Computed values

crystal; space group; case; theory; remark; result
La2NI2; R-3m; -; r2SCAN+rVV10; the magnetic order is undecided; "maximum local moment m_max 0.03 μ_B; magnetisation μ0M 0.02 T; modulus of the electron spin polarization P(EF) 11 %"
triclinic Ag₄Cu₄Al₈Te₁₅S; P1; (012) slab; r2SCAN; -; γ_surf 0.36 J/m^2
triclinic Y₇GaCr₈Te₈O₄₈; P1̄; -; r2SCAN+U; -; "maximum local moment m_max 2.42 μ_B; magnetisation μ0M 0.00 T; FM stabilisation energy against the most favourable competing order -5 meV per magnetic atom"
monoclinic BiCu₈Mg₄Ge₄Te₁₅; Cm; -; HSEsol; -; magnetic moment 0.00 Bohr magnetons per atom
Ti3Nb3Sn2; R32; (10-11) surface; BEEF-vdW, on RPBE's structures; -; "BEEF-vdW hydrogen adsorption energy E_ads -0.99 eV; OH adsorption energy (BEEF-vdW) -2.32 eV; BEEF-vdW adsorption energy of H relative to that of OH 1.33 eV"
trigonal GeSiO₄; P3₁21; -; HSE06; -; calculated smallest direct band-gap energy Eg,dir 6.61 eV
hexagonal LaNi₅In; P6₃/mmc; -; r2SCAN; the magnetic order is undecided; magnetic moment 0.20 Bohr magnetons per atom
monoclinic BaVSi₃O₉; Cc; -; r2SCAN+U; -; calculated smallest direct band-gap energy Eg,dir 1.35 eV